First-principles data

Crystal, Space group, Case, Functional, Remark, Result, expt.
Mg6GeO8, No. 225, "(100) face, top layer Mg2GeO4, then O and, on the other side, top layer O, then Mg4O2", DFT-r2SCAN, -, "average surface energy of the two slab faces 1.06 J/m²; position of filled surface states above the valence band edge 0.30 eV; surface LUMO depth below the bulk conduction band minimum 0.49 eV; average of the principal surface stresses (mean of both faces, tension positive) 2.7 N/m", -
Sr2ZnPdO5, No. 36, "antisite Zn on the Pd sublattice (Zn_Pd), in equilibrium with the host's decomposition products", r2SCAN with HSE06 band edges, further charges may be stable, formation energy with the Fermi level at midgap 1.78 eV, -
C15 HfCo2, No. 227, "(110) face, top layer a half layer of Co, then HfCo", DFT-r2SCAN, -, vacuum work function 4.11 eV, -
Ca2HfZrO6, No. 14, "substitutional La impurity at the Ca site (La_Ca), at the defect's most favorable μ limit", r2SCAN with HSE06 band edges, further charges may be stable, formation energy with the Fermi level at midgap -1.64 eV, -
wurtzite GaN, -, Mg-Sc pair (Mg_Ga–Sc_Ga), DFT-HSE06, shallow levels aren't counted, highest stable q 0 e; lower limit of the stable charge-state range -1 e, -
BaHf(BO3)2, R-3c, "B vacancy, in the growth that favours it most", r2SCAN with HSE06 band edges, further charges may be stable, formation energy with the Fermi level at midgap 2.26 eV, -
SiAs4Se8, F-43m, Se on As's site, r2SCAN+rVV10 with HSE06 band edges, -, charge-state transition level (1+/0) referenced to the VBM 0.61 eV; charge-state transition level (1+/0) under the CBM 0.42 eV; charge-state transition level (0/1−) referenced to the VBM 0.78 eV; charge-state transition level (0/1−) under the CBM 0.25 eV, -
LaRh3Si2, No. 74, "neutral La vacancy defect (Vac_La), La-rich", DFT-r2SCAN, -, formation energy before geometry optimization 4.53 eV; change in total magnetization 0.0 Bohr magnetons, -
Hf4ZrN5, No. 87, "(110) face, top layer ZrN, then HfN", DFT-r2SCAN, -, vacuum work function 2.51 eV, -
orthorhombic BiB3O6, -, native Bi interstitial (Bi_i), DFT-HSE06, -, charge-state transition level (0/1−) referenced to the VBM 5.15 eV; charge-state transition level (0/1−) under the CBM 0.22 eV, -
Cd2Ge2AsP3, No. 5, "(100) face, top layer a half layer of AsP, then CdGe", DFT-r2SCAN, -, "average surface energy of the two slab faces 0.76 J/m²; average of the principal surface stresses (mean of both faces, tension positive) 1.3 N/m", -
Li2Sm2Ge3, Cmcm, "(010) surface, ending in half a plane of Sm over 2 Ge", DFT-r2SCAN, -, vacuum work function 2.18 eV, -
AgIn(SO4)2, C2/m, "interstitial H, in the growth that favours it most", r2SCAN with HSE06 band edges, -, formation energy with the Fermi level at midgap 1.26 eV, -
4H-SiC, -, O-N pair (O_C–N_i), DFT-HSE06, O_C–N_i(0) can rearrange into a lower defect; O_C–N_i can rearrange into a lower defect; shallow levels aren't counted, lower limit of the stable charge-state range 0 e, -
InGa3N4, No. 8, "substitutional Sn impurity at the In site (Sn_In), in equilibrium with the host's decomposition products", r2SCAN with HSE06 band edges, -, defect formation energy at the valence band maximum (q = +1) -1.55 eV; defect formation energy at the valence band maximum (q = 0) 0.61 eV, -
EuAl3(BO3)4, C2, "(110) surface, ending in O over O, B and O, from the bulk band edges", DFT-r2SCAN, -, conduction band minimum below the vacuum level 7.11 eV, -
CaMg3SiN4, No. 88, "(101) face, top layer Mg, then Mg (out of MgN), MgN, N (out of MgN) and CaMg, from the bulk band edges", DFT-HSE06, -, IP 3.75 eV, -
chalcopyrite CuAlSe2, No. 122, substitutional Mg impurity at the Cu site (Mg_Cu), r2SCAN with HSE06 band edges, further charges may be stable, charge-state transition level (1+/0) referenced to the VBM 2.25 eV; charge-state transition level (1+/0) under the CBM 0.03 eV, -
marcasite FeS2, -, "substitutional Br impurity at the S site (Br_S), at the defect's most favorable μ limit", r2SCAN with HSE06 band edges, -, defect formation energy at the valence band maximum (q = +1) 1.62 eV; defect formation energy at the valence band maximum (q = 0) 2.94 eV; defect formation energy at the valence band maximum (q = -1) 4.76 eV; defect formation energy at the valence band maximum (q = -2) 7.20 eV, -
TmCoGa5, P4/mmm, "(100) surface, ending in half a plane of Ga over TmCoGa2", DFT-r2SCAN, -, directionally averaged tensile surface stress 1.8 N/m, -
wurtzite CdS, -, "(10-10) face, top layer CdS, then CdS, from the bulk band edges", r2SCAN+rVV10, -, conduction band minimum below the vacuum level 4.74 eV, CdS (P63mc): electron affinity 4.5 eV
ThSi, Pnma, "(101) surface, ending in half a plane of Th over Th and, on the other side, ending in half a plane of Th over Th and Si", DFT-r2SCAN, -, "average surface energy of the two slab faces 1.47 J/m²; average of the principal surface stresses (mean of both faces, tension positive) 1.9 N/m", -
diamond-cubic Ge, -, "B at a substitutional site (B_Ge), at the defect's most favorable μ limit", r2SCAN with HSE06 band edges, -, formation energy with the Fermi level at midgap 0.69 eV, -
Y2Br5, P21/m, -, DFT-HSE06, -, calculated single-layer band gap 1.07 eV, -
InAl3N4, No. 8, "(10-1) face, top layer InAlN2, then N, from the bulk band edges", DFT-HSE06, -, conduction band minimum below the vacuum level 1.90 eV, -
Sr4CaO5, No. 87, "native O interstitial (O_i), at the defect's most favorable μ limit", r2SCAN with HSE06 band edges, -, formation energy with the Fermi level at midgap 1.33 eV, -
6H-Ba4Ta2O9, No. 176, "substitutional La impurity at the Ba site (La_Ba), 2b site (0, 0, 0)", r2SCAN with HSE06 band edges, further charges may be stable, "E_ZPL (hole capture, initial charge 0) 4.79 eV; structural relaxation energy after a defect of charge 0 captures a hole 1.10 eV; average phonon energy for hole capture in charge state 0 64 meV; S (Huang–Rhys, lower bound) for h⁺ capture at q = 0 17.1; classical NMP hole-capture barrier (initial charge state 0) 3.10 eV; emission peak energy for radiative hole capture in charge state 0 3.69 eV", -
Sr4IrO6, R-3c, "(11-20) surface, ending in 2 Sr over 2 O, from the bulk band edges", DFT-r2SCAN, -, conduction band minimum below the vacuum level 2.24 eV, -
fcc Fe, No. 225, "(111) face, top layer Fe, then Fe", DFT-r2SCAN, -, "Fe surface-atom displacement along the outward normal, referenced to the slab center -0.03 angstrom", -
Be2TeSe, No. 122, substitutional N impurity at the Se site (N_Se), DFT-HSE06, -, charge-state transition level (0/1−) referenced to the VBM 0.10 eV; charge-state transition level (0/1−) under the CBM 2.86 eV, -
sulvanite Cu3NbTe4, P-43m, "(110) surface, ending in half a plane of Cu2Te2 over CuNbTe2", r2SCAN+rVV10, -, "Cu surface-atom displacement along the outward normal, referenced to the slab center -0.37 angstrom; Te surface-atom displacement along the outward normal, referenced to the slab center 0.03 angstrom", -
chalcopyrite ZnGeP2, I-42d, "interstitial P, in the growth that favours it most", r2SCAN with HSE06 band edges, -, formation energy with the Fermi level at midgap 3.40 eV, -